Computed values

Pt3 Se8 Sn1 in C2/m, No. 12, under +2.25% shear between [010] and [100] | DFT (LDA) (remark: doubtful: the gap is so narrow that the bands may be crossed or inverted) | theoretical band gap: 0.12 eV
Al6 Ge2 Mn1 in P$\bar{6}$2m, No. 189, same cell size and shape as MnAl$_6$Sn$_2$ | DFT (r2SCAN) | theoretical band gap: 0.00 eV
Bi1 Cr2 Ir1 O8 in Cmmm, No. 65 | DFT (PBEsol) | theoretical band gap: 0.00 eV
Br4 I2 Sn3 in P$\bar{3}$m1, No. 164, (0001) plane strained biaxially by -1% | MGGAC | theoretical band gap: 2.37 eV
Bi1 F1 Te1 in P3m1, No. 156 | mBJ | theoretical band gap: 1.53 eV
Re1 S4 Sn1 in C2/m, No. 12, pressure: 2 GPa | HISS | theoretical band gap: 0.00 eV
Al1 As1 Ga1 P1 in Pmm2, No. 25, +2.25% (100) biaxial strain, out-of-plane dimension fixed | DFT (PBEsol) | theoretical band gap: 0.95 eV
Cd1 Pb3 S5 Sn1 in R3m, No. 160 | hybrid DFT (HSE06) | theoretical band gap: 0.78 eV
C$_4$H$_5$NO$_4$Se in P$\bar{1}$, No. 2, +2.4% axial strain in the [010] direction | DD-PBE0 | theoretical band gap: 5.60 eV
V2TeSe6 in P-31m | PBEsol+SOC | theoretical band gap: 0.00 eV
Ca2LaInS4 in P2/m, +2.4% biaxial strain in the (001) plane | r2SCAN0 | theoretical band gap: 1.35 eV
Mg2SnGeO4 in Cm | HSE06@PBE | theoretical band gap: 2.81 eV